{"formula": "4H-SiC", "case": "scandium dopant on a silicon site complexed with a phosphorus dopant on a carbon site, 4H, q = 0, point group C3v", "xc": "HSE06 at r2SCAN's lattice", "⟨d(P–Si)⟩ over 3 Si neighbors of the defect P [angstrom]": 2.140}